Simulation summary

Compound & Space group & Method & Volume at room temperature from a machine-learned potential including vibrational effects [Å^3/atom] \\
\hline
CsSrPd$_3$Sb$_3$ & C2/m, no. 12 & a learned potential, at 300 K with vibrations, on a structure that the potential relaxed and DFT didn't & 26.17 \\